First-principles data

## amorphous SiO2 with 4.1 OH per nm², C atom (in a molecule with no bond to the surface; bonded to H, O and C) of intact adsorbed butanal, coverage 0.69 per nm²
r2SCAN+rVV10 results
remark: one small patch, and a learned potential made the glass; the surface is metastable, as it has a lower form; at best metastable, as a reacted form is lower
r(C-H): 1.11 Å
r(C-O): 1.22 Å
d(C–C): 1.48 Å
height h above the top non-H atom of the adsorbate-free slab: -0.6 Å